First-principles data

formula, space group, functional, result
Y2In2GaN5, R-3m, DFT (PBEsol), C13 97.12 GPa; C33 323.1 GPa; C44 71.16 GPa; polycrystalline Poisson's ratio ν (Hill average) 0.325; polycrystalline P-wave velocity 6.142 km s⁻¹; polycrystalline shear wave velocity 3.129 km s⁻¹
Cs2AgRhH6, "P-3m1, no. 164", DFT (PBEsol), C13 1.09 GPa; C33 122.4 GPa; C44 2.77 GPa; polycrystalline Poisson's ratio ν (Hill average) 0.304
RbCdP, "P63/mmc, no. 194", PBEsol+D3(BJ), C13 13.49 GPa; C33 39.33 GPa; C44 18.07 GPa; polycrystalline Poisson's ratio ν (Hill average) 0.229; polycrystalline P-wave velocity 3.887 km s⁻¹; polycrystalline shear wave velocity 2.303 km s⁻¹
RuAg4, R-3m, DFT (PBEsol), C13 89.88 GPa; C33 229.5 GPa; C44 34.95 GPa; largest on-site spin moment 0.675 μ_B; polycrystalline Poisson's ratio ν (Hill average) 0.349; polycrystalline P-wave velocity 4.401 km s⁻¹
vanadium(V) oxide arsenate, "P4/nmm, no. 129", PBEsol+U+D3(BJ)-ATM, C13 32.19 GPa; C33 42.27 GPa; C44 25.05 GPa; polycrystalline Poisson's ratio ν (Hill average) 0.251
B2Al4Sb5As, "P3m1, no. 156", HSE06 hybrid DFT, C13 34.34 GPa; C33 160.6 GPa; C44 36.14 GPa; polycrystalline Poisson's ratio ν (Hill average) 0.241; empirical Vickers hardness estimate 6.407 GPa; polycrystalline P-wave velocity 5.191 km s⁻¹
Sr2MgZn, "P4mm, no. 99", HSE06 hybrid DFT, C13 13.08 GPa; C33 33.12 GPa; C44 10.13 GPa; polycrystalline Poisson's ratio ν (Hill average) 0.254; polycrystalline P-wave velocity 3.320 km s⁻¹; polycrystalline shear wave velocity 1.905 km s⁻¹
NaGaI4, "I-4, no. 82", DFT (PBEsol), C13 5.35 GPa; C33 5.81 GPa; C44 0.96 GPa; polycrystalline Poisson's ratio ν (Hill average) 0.439; polycrystalline P-wave velocity 1.302 km s⁻¹; polycrystalline shear wave velocity 0.430 km s⁻¹
Zr2VIn, "P4/mmm, no. 123", HSE06 hybrid DFT, C13 91.83 GPa; C33 129.9 GPa; C44 31.73 GPa; polycrystalline Poisson's ratio ν (Hill average) 0.360; polycrystalline P-wave velocity 4.692 km s⁻¹; polycrystalline shear wave velocity 2.194 km s⁻¹
MgMoCl6, "R-3, no. 148", DFT (PBEsol), C13 19.76 GPa; C33 64.77 GPa; C44 24.51 GPa; largest on-site spin moment 1.434 μ_B; polycrystalline Poisson's ratio ν (Hill average) 0.212; polycrystalline P-wave velocity 4.199 km s⁻¹
BaPdO3, "P6322, no. 182", DFT (PBEsol), C13 62.46 GPa; C33 232.5 GPa; C44 37.93 GPa; polycrystalline Poisson's ratio ν (Hill average) 0.333; polycrystalline P-wave velocity 4.866 km s⁻¹; polycrystalline shear wave velocity 2.434 km s⁻¹
YInW2O8, "P-3m1, no. 164", DFT (PBEsol), C13 18.53 GPa; C33 36.36 GPa; C44 8.37 GPa; polycrystalline Poisson's ratio ν (Hill average) 0.335; polycrystalline P-wave velocity 3.123 km s⁻¹; polycrystalline shear wave velocity 1.557 km s⁻¹
Li2AuInCl6, "R3, no. 146", DFT (PBEsol), C13 12.75 GPa; C33 32.79 GPa; C44 5.58 GPa; polycrystalline Poisson's ratio ν (Hill average) 0.355; polycrystalline P-wave velocity 2.857 km s⁻¹; polycrystalline shear wave velocity 1.353 km s⁻¹
V4SnN2Se, "P-6m2, no. 187", DFT (PBEsol), C13 115.6 GPa; C33 302.6 GPa; C44 69.43 GPa; largest on-site spin moment 0.364 μ_B; polycrystalline Poisson's ratio ν (Hill average) 0.360; polycrystalline P-wave velocity 5.608 km s⁻¹
GeSi6C7, R3m, DFT (PBEsol), C13 59.11 GPa; C33 529.2 GPa; C44 154.5 GPa; polycrystalline Poisson's ratio ν (Hill average) 0.174; empirical Vickers hardness estimate 27.20 GPa; polycrystalline P-wave velocity 11.18 km s⁻¹
HfNbC2, "R3m, no. 160", HSE06 hybrid DFT, C13 131.6 GPa; C33 638.3 GPa; C44 67.02 GPa; polycrystalline Poisson's ratio ν (Hill average) 0.297; polycrystalline P-wave velocity 6.547 km s⁻¹; polycrystalline shear wave velocity 3.520 km s⁻¹
Mn2AlSi, "I4mm, no. 107", DFT (PBEsol), C13 116.4 GPa; C33 363.2 GPa; C44 74.24 GPa; polycrystalline Poisson's ratio ν (Hill average) 0.264; polycrystalline P-wave velocity 7.656 km s⁻¹; polycrystalline shear wave velocity 4.334 km s⁻¹
CoBi, "P63/mmc, no. 194", DFT-LDA, C13 101.1 GPa; C33 222.0 GPa; C44 89.54 GPa; polycrystalline Poisson's ratio ν (Hill average) 0.290; polycrystalline P-wave velocity 4.207 km s⁻¹; polycrystalline shear wave velocity 2.288 km s⁻¹
BaAcGaO4, "I4mm, no. 107", DFT (PBEsol), C13 106.1 GPa; C33 211.9 GPa; C44 59.09 GPa; polycrystalline Poisson's ratio ν (Hill average) 0.303; polycrystalline P-wave velocity 5.171 km s⁻¹; polycrystalline shear wave velocity 2.747 km s⁻¹
CsIF, "I4/mmm, no. 139", SG4, C13 12.56 GPa; C33 54.97 GPa; C44 3.85 GPa; polycrystalline Poisson's ratio ν (Hill average) 0.322; polycrystalline P-wave velocity 2.301 km s⁻¹; polycrystalline shear wave velocity 1.179 km s⁻¹
MgGa2GeN4, I-42m, r2SCAN meta-GGA, C13 149.8 GPa; C33 244.3 GPa; C44 154.7 GPa; polycrystalline Poisson's ratio ν (Hill average) 0.266; polycrystalline P-wave velocity 7.775 km s⁻¹; polycrystalline shear wave velocity 4.387 km s⁻¹
zinc metasilicate, "R3c, no. 161", HSE06 hybrid DFT, C13 125.5 GPa; C33 415.4 GPa; C44 135.3 GPa; polycrystalline Poisson's ratio ν (Hill average) 0.253; polycrystalline P-wave velocity 9.155 km s⁻¹; polycrystalline shear wave velocity 5.265 km s⁻¹
VPd2Au, "P4/mmm, no. 123", rev-vdW-DF2, C13 148.9 GPa; C33 241.7 GPa; C44 70.45 GPa; polycrystalline Poisson's ratio ν (Hill average) 0.355; polycrystalline P-wave velocity 4.571 km s⁻¹; polycrystalline shear wave velocity 2.169 km s⁻¹
PtIrAl2, "I-4m2, no. 119", DFT (PBEsol), C13 155.3 GPa; C33 302.3 GPa; C44 14.49 GPa; direction-averaged ωp 5.292 eV; intraband plasma frequency ωp (E ∥ ab) 5.513 eV; intraband plasma energy for polarisation parallel to the c axis 4.820 eV